## Bi₃SbS₆ in P2₁/m, No. 11
r2SCAN+D4 results
volume: 25.5 A^3/atom

## Bi₈Y₇Ca in Fm3̄m, No. 225
DFT (r2SCAN) results
volume: 31.9 A^3/atom

## PtCs₂Te₃ in Cmcm, No. 63
r2SCAN+rVV10 results
volume: 40.7 A^3/atom

## Y₄N₂Po₃ in C2/m, No. 12
DFT (r2SCAN) results
volume: 27.1 A^3/atom